Simulation summary

wurtzite gallium mononitride [#186], Sc atom occupying a Ga lattice site complexed with a Sc atom occupying a Ga lattice site (Sc_Ga–Sc_Ga), in the q = 0 charge state; r2SCAN (remark: such values missed their lab check, which had only other elements); initial-state Ga 2p binding-energy shift from the perfect crystal (one atom 2.8 Å from the defect's centre): -0.03 eV; initial-state Ga 2p binding-energy shift from the perfect crystal (one atom 4.0 Å from the defect's centre): 0.07 eV; initial-state Ga 2p binding-energy shift from the perfect crystal (mean over 2 atoms 4.2 Å from the defect's centre): 0.00 eV; initial-state Ga 2p binding-energy shift from the perfect crystal (mean over 2 atoms 4.6 Å from the defect's centre): 0.01 eV
zinc-blende gallium monophosphide, N atom occupying a P lattice site complexed with a P monovacancy (N_P–V_P), in the q = -1 charge state; r2SCAN (remark: such values missed their lab check, which had only other elements; one k-point can split like atoms by about 0.3 eV); initial-state Ga 2p binding-energy shift from the perfect crystal (one atom 0.9 Å from the defect's centre): 0.29 eV; initial-state Ga 2p binding-energy shift from the perfect crystal (one atom 2.5 Å from the defect's centre): 0.20 eV; initial-state Ga 2p binding-energy shift from the perfect crystal (one atom 2.7 Å from the defect's centre): 0.12 eV; initial-state Ga 2p binding-energy shift from the perfect crystal (one atom 2.9 Å from the defect's centre): -0.03 eV; initial-state Ga 2p binding-energy shift from the perfect crystal (one atom 3.0 Å from the defect's centre): 0.18 eV; initial-state P 2p binding-energy shift from the perfect crystal (one atom 3.0 Å from the defect's centre): -0.15 eV
monoclinic gallium sesquioxide, C atom occupying an O lattice site complexed with a Ti atom occupying a Ga lattice site (C_O–Ti_Ga), +1 charge state, on the oxygen site coordinated by 3 Ga at 1.84 to 1.94 Å and the gallium site coordinated by 6 O at 1.94 to 2.07 Å; r2SCAN (remark: such values missed their lab check, which had only other elements); initial-state Ga 2p binding-energy shift from the perfect crystal (mean over 2 atoms 2.5 Å from the defect's centre): 0.15 eV; initial-state Ga 2p binding-energy shift from the perfect crystal (mean over 2 atoms 3.0 Å from the defect's centre): 0.81 eV; initial-state Ga 2p binding-energy shift from the perfect crystal (one atom 3.2 Å from the defect's centre): 0.39 eV; initial-state Ga 2p binding-energy shift from the perfect crystal (one atom 4.0 Å from the defect's centre): 0.55 eV